PBE+D3 predicts that a neutral Ge vacancy (next to 1 Ge and 3 Sn) in ordered Sn0.5Ge0.5 (P21/m, no. 11) (24-atom cell, Sn-rich) (remark: doubtful: it includes the strain energy of another functional's geometry) has a formation energy E_f of 1.73 eV.
PBEsol gives a neutral Mo vacancy (next to 8 Mo) in Mo7W (Im-3m) (32-atom cell, Mo-rich) a formation energy E_f of 3.00 eV.
r²SCAN gives a neutral Sr vacancy in Sr2MgB2S6 (C2/m, no. 12) (33-atom cell, from the pure elements) (remark: doubtful: it includes the strain energy of another functional's geometry) a formation energy E_f of 6.08 eV.
PBEsol predicts that a neutral W vacancy (site 2 of 2) in Hf3W3C5 (Cm) (33-atom cell, from the pure elements) has a formation energy E_f of 3.52 eV.
PBE predicts that a neutral Si vacancy (site 4 of 4) in TiTaSi4 (P21/m, no. 11) (24-atom cell, from the pure elements) has a formation energy E_f of 0.38 eV.
SevenNet-0 (machine-learned potential) predicts that a neutral Cd vacancy in CdIn2O4 (Imma, no. 74) (28-atom cell, from the pure elements) has a formation energy E_f of 4.74 eV.
r²SCAN gives a neutral Si vacancy (4-fold site) in ZrCuSi2 (P4/nmm, no. 129) (32-atom cell, from the pure elements) (remark: doubtful: it includes the strain energy of another functional's geometry) a formation energy E_f of 2.07 eV.
PBEsol predicts that a neutral N vacancy (next to 1 Ga and 3 In) in In2GaAlN4 (Pm) (32-atom cell, from the pure elements) (remark: doubtful: it includes the strain energy of another functional's geometry) has a formation energy E_f of 1.96 eV.
r²SCAN predicts that neutral H in an interstitial position in VGe3 (Pm-3n, no. 223) (32-atom cell, Ge-rich) (remark: doubtful: it includes the strain energy of another functional's geometry) has a formation energy E_f of 1.10 eV.
PBEsol predicts that a neutral La vacancy in rhombohedral perovskite LaGaO3 (30-atom cell, from the pure elements) has a formation energy E_f of 12.79 eV.
SevenNet-l3i5 (machine-learned potential) predicts that a neutral Te antisite on the Bi site in AlSb2BiTe5 (P3m1, no. 156) (36-atom cell, from the pure elements) (remark: doubtful: it includes the strain energy of another functional's geometry) has a formation energy E_f of 0.26 eV.
PBEsol gives a neutral Ge vacancy in GeSnSSe (R3m, no. 160) (28-atom cell, from the pure elements) (remark: doubtful) a formation energy E_f of 0.54 eV.
LDA predicts that a neutral vacancy (site 1 of 2) in dhcp Al (48-atom cell, from the pure elements) (remark: doubtful: it includes the strain energy of another functional's geometry) has a formation energy E_f of 0.64 eV.
PBE predicts that neutral O in an interstitial position in RbAsF6 (R-3, no. 148) (24-atom cell, from the pure elements) (remark: doubtful: it includes the strain energy of another functional's geometry) has a formation energy E_f of 2.51 eV.
PET-OMat-S (machine-learned potential) predicts that a neutral Te vacancy (next to 6 Sb) in GeSb2SeTe3 (R3m) (under -1.5% of biaxial strain in the (0001) plane (on the ordered crystal's own axes), 28-atom cell, from the pure elements) (remark: doubtful: it includes the strain energy of another functional's geometry) has a formation energy E_f of 1.40 eV.
PBEsol predicts that a neutral Hg vacancy in LaHg2 (P6/mmm, no. 191) (36-atom cell, Hg-rich) has a formation energy E_f of 1.43 eV.
rev-vdW-DF2 predicts that a neutral Li interstitial in W3MoS8 (Pmm2) (24-atom cell, from the pure elements) (remark: doubtful: it includes the strain energy of another functional's geometry) has a formation energy E_f of -0.14 eV.
PBE predicts that a neutral Sb antisite on the Al site (next to 3 As and 1 Sb) in Al5PAs2Sb2 (Cm, no. 8) (30-atom cell, from the pure elements) has a formation energy E_f of 2.20 eV.
MACE-MPA-0+D3(BJ) (machine-learned potential) predicts that a neutral Al antisite on the B site in Al3BN4 (P-42m, no. 111) (under +2.4% of biaxial strain in the (001) plane, 32-atom cell, from the pure elements) has a formation energy E_f of -1.96 eV.
PET-OMat-S (machine-learned potential) gives a neutral P vacancy (site 3 of 7) in GaAl6P7 (Cm, no. 8) (42-atom cell, from the pure elements) a formation energy E_f of 3.70 eV.
rev-vdW-DF2 predicts that a neutral W-on-S antisite (next to 1 Mo and 2 W) in W3MoS4Se4 (Pmm2) (24-atom cell, from the pure elements) has a formation energy E_f of 6.33 eV.
r²SCAN predicts that a neutral Zr vacancy in Cs2ZrBr3I3 (R3m, no. 160) (36-atom cell, from the pure elements) has a formation energy E_f of 9.03 eV.
PBE predicts that a neutral Ti-on-Ir antisite in TiIrO4 (I-4m2) (30-atom cell, from the pure elements) has a formation energy E_f of -7.81 eV.
MACE-MPA-0 (machine-learned potential) gives a neutral N vacancy in rock-salt InN (Fm-3m) (32-atom cell, N-rich) a formation energy E_f of 0.91 eV.